O vacancy near the interface of SiO2 on the (0001) and (000-1) faces of 4H-SiC, 1.7 Å into amorphous SiO2 from interface 2 (C face, (000-1), of 4H-SiC), site bonded to 2 Si by HISS (remark: one site in one model; the same calculation in HSE06 missed its lab check) → transition level above valence band of 4H-SiC (+2/0) 1.11 eV, transition level above valence band of 4H-SiC (0/-1) 2.68 eV